Within LDA, BeCd2Te3 (space group Cc, #9) is found to have a mean atomic volume of 28.7 Å3/atom.

Within HISS+SOC, Sr2CuAl (space group R3m, #160) is found to have a mean atomic volume of 35.4 Å3/atom.